Calculated properties

* B3 AlP, silicon dopant on a phosphorus site, in the q = -1 charge state: DFT (PBEsol) d_Si–Al (4 nearest Al) 2.38 Å, k_stretch(Si–Al) for the 4 nearest Al atoms 8.0 eV/Å²